Computed values

Formula; Space group; Theory; Reflectance at 450 nm [%]; Reflectance at 550 nm [%]; Reflectance at 633 nm [%]; Reflectance at 650 nm [%]
YPTe; Pnma; DFT-r2SCAN; 45; 43; 41; 41
Gd₃GaN; Pm-3m; DFT-r2SCAN; 45; 53; 51; 51
Sc6Ag5Bi; Immm; DFT-r2SCAN; 40; 40; 43; 43
Ca₂Pd₂Pt₄P; I4/mmm; DFT-r2SCAN; 51; 48; 51; 51
YbMn₂Ge₂; I4/mmm; DFT-r2SCAN; 45; 52; 47; 45
Ti4ZnGaN2; P-6m2; DFT-r2SCAN; 50; 51; 51; 52
Ti₂VAuC; P4/mmm; DFT-r2SCAN; 49; 53; 51; 51
RhIr₂Pd; R-3m; DFT-r2SCAN; 74; 78; 79; 80